{"compound": "amorphous InGaZnO4", "system": "In atom (with a share of the trapped electrons; neighbours O at 2.06, 2.22, 2.28 and 2.31 Å; nearest metal Ga at 2.62 Å; 1.58 Å from the defect) at an O vacancy (charge 0; the missing O was bonded to 2 In and 2 Ga; nearest metals In at 1.6 Å, Ga at 2.0 Å, Ga at 2.4 Å, In at 2.6 Å and Zn at 2.9 Å)", "method": "DFT-r2SCAN", "remark": "a learned potential made the glass", "s-electron gain inside the atomic sphere vs. the same atom with no defect": 0.17}
{"compound": "amorphous In-Ga-Zn-O (In:Ga:Zn = 2:1:2)", "system": "Ga atom (with a share of the trapped electrons; neighbours O at 1.86, 1.89 and 1.94 Å; nearest metal In at 2.69 Å; 1.48 Å from the defect) at an O vacancy holding one H (charge -1; as H on metal; the missing O was bonded to 1 In, 1 Ga and 2 Zn; nearest metals Ga at 1.5 Å, In at 1.9 Å, Zn at 2.2 Å, In at 3.0 Å and In at 3.6 Å)", "method": "DFT-r2SCAN", "remark": "a learned potential made the glass; metals trap two of the electrons, and in HSE06 such forms are almost never as stable as charge +1", "s-electron gain inside the atomic sphere vs. the same atom with no defect": 0.08}
{"compound": "amorphous In-Ga-Zn-O (In:Ga:Zn = 4:1:1)", "system": "In atom (with a share of the trapped electrons; neighbours O at 2.13, 2.18, 2.25 and 2.30 Å; nearest metal In at 2.84 Å; 4.41 Å from the defect) at interstitial H (charge -1; as a hydroxyl; nearest metals In at 2.4 Å, In at 2.5 Å, In at 2.8 Å, In at 2.9 Å and In at 2.9 Å)", "method": "DFT-r2SCAN", "remark": "a learned potential made the glass; it may ionize in a larger cell; metals trap two of the electrons, and in HSE06 such forms are almost never as stable as charge +1; includes a lasting rearrangement of the glass", "s-electron gain inside the atomic sphere vs. the same atom with no defect": 0.11}
{"compound": "amorphous In-Ga-Zn-O (In:Ga:Zn = 10:1:1)", "system": "In atom (with a share of the trapped electrons; neighbours O at 2.19, 2.23, 2.27, 2.34 and 2.53 Å; nearest metal In at 2.77 Å; 3.47 Å from the defect) at interstitial H (charge -1; as a hydroxyl; nearest metals In at 2.5 Å, In at 2.6 Å, In at 2.8 Å, In at 2.8 Å and Zn at 3.4 Å)", "method": "DFT-r2SCAN", "remark": "a learned potential made the glass; it may ionize in a larger cell; metals trap two of the electrons, and in HSE06 such forms are almost never as stable as charge +1", "s-electron gain inside the atomic sphere vs. the same atom with no defect": 0.14}